Computed values

Within DFT-PBEsol, Rh<sub>2</sub>S (Fm-3m, No. 225) is found to have a density of 9.39 g/cm³ and a states at Fermi level of 0.79 per eV per atom.

Within r2SCAN+rVV10, Bi<sub>3</sub>Th (Pm-3m, No. 221) is found to have a density of 11.94 g/cm³, an energy above competing phases of 117 meV/atom, a cohesive energy of 3.90 eV/atom and a states at Fermi level of 0.43 per eV per atom.

Within DFT-r2SCAN, RhBe3 (Pm-3n) is found to have a density of 5.55 g/cm³ and a states at Fermi level of 0.359 per eV per atom.

TaHfB<sub>4</sub> (Immm, No. 71) was studied in DFT-r2SCAN, where its density equals 11.79 g/cm³, its energy above competing phases equals 23 meV/atom, its cohesive energy equals 7.40 eV/atom and its states at Fermi level equals 0.21 per eV per atom.

MoBe3B2 (P6/mmm) was studied in DFT-r2SCAN, where its density equals 4.95 g/cm³, its cohesive energy equals 4.93 eV/atom and its states at Fermi level equals 0.296 per eV per atom.

Within DFT-r2SCAN, GaLiCs<sub>2</sub>F<sub>6</sub> (R3m, No. 160) is found to have a density of 4.75 g/cm³, an energy above competing phases of 52 meV/atom and a cohesive energy of 4.14 eV/atom.

Within DFT-r2SCAN, KNO2 (Cm) is found to have a density of 1.95 g/cm³, an energy above competing phases of 16 meV/atom and a cohesive energy of 3.81 eV/atom. As measured, it has a density of 1.915 g/cm³ (monoclinic).

Within r2SCAN+rVV10, PaS<sub>3</sub> (Pm-3m, No. 221) is found to have a density of 3.85 g/cm³, a cohesive energy of 5.10 eV/atom and a states at Fermi level of 0.588 per eV per atom.

Within DFT-r2SCAN, SrIr3Ge2 (P6/mmm) is found to have a density of 12.63 g/cm³, an energy above competing phases of 45 meV/atom, a cohesive energy of 5.71 eV/atom and a states at Fermi level of 0.39 per eV per atom.

Within r2SCAN+rVV10, HfBa<sub>2</sub>Se<sub>2</sub>S<sub>2</sub> (I4/mmm, No. 139) is found to have a density of 5.62 g/cm³ and a cohesive energy of 5.46 eV/atom.

Na2Ir(HF2)F4 (C2/m) was studied in DFT-r2SCAN, where its density equals 4.81 g/cm³, its energy above competing phases equals 108 meV/atom and its cohesive energy equals 3.82 eV/atom.

Within r2SCAN+rVV10, SnTiO<sub>3</sub> (P-31m, No. 162) is found to have a density of 3.58 g/cm³, an energy above competing phases of 54 meV/atom and a cohesive energy of 5.95 eV/atom.

MoHf<sub>2</sub>Li<sub>10</sub>N<sub>8</sub> (P2<sub>1</sub>, No. 4) was studied in DFT-r2SCAN, where its density equals 5.08 g/cm³, its energy above competing phases equals 52 meV/atom and its cohesive energy equals 4.50 eV/atom.

Within DFT-PBEsol, ZnBaGe<sub>3</sub> (I-4m2, No. 119) is found to have a density of 6.20 g/cm³ and a states at Fermi level of 0.29 per eV per atom.

RuTh<sub>3</sub> (Cmcm, No. 63) was studied in DFT-r2SCAN, where its density equals 11.93 g/cm³, its energy above competing phases equals 24 meV/atom, its cohesive energy equals 6.36 eV/atom and its states at Fermi level equals 1.09 per eV per atom.

Within DFT-r2SCAN, InCrS3 (R3c) is found to have a density of 4.49 g/cm³, an energy above competing phases of 57 meV/atom and a cohesive energy of 3.80 eV/atom.

LiSb<sub>2</sub> (P4/mbm, No. 127) was studied in DFT-r2SCAN, where its density equals 5.77 g/cm³, its energy above competing phases equals 86 meV/atom, its cohesive energy equals 2.47 eV/atom and its states at Fermi level equals 0.39 per eV per atom.

MoWS<sub>4</sub> (P-6m2, No. 187) was studied in r2SCAN+D4, where its density equals 6.21 g/cm³ and its energy above competing phases equals 0 meV/atom.

Within DFT-PBEsol, PbLa<sub>2</sub>Li (Fm-3m, No. 225) is found to have a density of 6.97 g/cm³ and a states at Fermi level of 0.86 per eV per atom.

Within r2SCAN+rVV10, Cs2PbCl6 (Fm-3m) is found to have a density of 4.10 g/cm³, an energy above competing phases of -67 meV/atom and a cohesive energy of 3.08 eV/atom.

La<sub>3</sub>WO<sub>9</sub>B (P6<sub>3</sub>, No. 173) was studied in DFT-r2SCAN, where its density equals 6.60 g/cm³, its energy above competing phases equals -17 meV/atom and its cohesive energy equals 7.00 eV/atom.

Within r2SCAN+rVV10, rock-salt tin(II) telluride is found to have a density of 6.45 g/cm³, an energy above competing phases of -39 meV/atom, a cohesive energy of 3.27 eV/atom and a states at Fermi level of 0.00 per eV per atom. Measurements on it find a density of 6.45 g/cm³ (cubic) and a cohesive energy of 568 kJ/mol (heats of formation).

Ga<sub>6</sub>Ge<sub>2</sub>SiS<sub>3</sub> (P3m1, No. 156) was studied in DFT-r2SCAN, where its density equals 4.27 g/cm³, its energy above competing phases equals 123 meV/atom, its cohesive energy equals 3.46 eV/atom and its states at Fermi level equals 0.14 per eV per atom.

Na<sub>3</sub>BO<sub>3</sub> (sodium orthoborate) (Cmc2<sub>1</sub>, No. 36) was studied in DFT-PBEsol, where its density equals 2.52 g/cm³.